Compound  Space group  Case  Functional  Remark  Result
Al$_8$Pt$_3$Ru$_5$  Pm-3m, #221  -  PET-OMat-S (machine-learned potential)  -  Voigt–Reuss–Hill shear modulus 115.9 GPa; aggregate Young's modulus Y (VRH) 290.5 GPa; stiffness matrix element C11 358.3 GPa; stiffness matrix element C12 115.6 GPa; stiffness matrix element C44 112.4 GPa; maximum phonon frequency at Γ (simulation cell) 405.7 cm^-1
RhNbTaTi  F-43m, #216  -  GAM  doubtful: it includes the strain energy of another functional's geometry  ΔE$_f$ -0.24 eV atom⁻¹
Co$_4$RuZr$_5$  P4/mmm, #123  (1 0 1) facet, 9.3 Å film  r2SCAN+rVV10  doubtful: it includes the strain energy of another functional's geometry  surface energy γ 2.67 J m⁻²
kotulskite (PdTe)  P63/mmc  Cl substituting for Te, 1 in 16  DFT (LDA)  doubtful: it includes the strain energy of another functional's geometry  substitution energy E$_{sub}$ 0.05 eV
Pt$_2$TiScCa  I-4m2, #119  -  DFT-r2SCAN  -  DOS within ~0.2 eV of E$_F$ 0.814 states/eV per atom
K2MnGeF6  R-3  Al substituting for Ge, 1 in 4  DFT-PBEsol  doubtful  total spin moment m$_s$ of the cell 19 Bohr magnetons
Co$_2$TiZr$_2$Si$_3$  Cmc2$_1$, #36  -  DFT-HSE06  -  DOS within ~0.4 eV of E$_F$ 0.504 states/eV per atom; mixing energy relative to Zr$_3$Co$_2$Si$_3$ and Ti$_3$Co$_2$Si$_3$ in the Cmcm structure 18.83 meV atom⁻¹
AlZr$_4$Ge$_7$  C2, #5  neutral vacant Al site (Va$_{Al}$), 48-atom cell, from the pure elements  DFT-PBEsol  doubtful: it relaxed to a cell whose proportions differ from the given one's by over 8%  E$_{form}$ 2.01 eV